DFT results

## InSb2O4Br [P4/mmm, no. 123]
r²SCAN results
formation energy from the elements: -1.51 eV per atom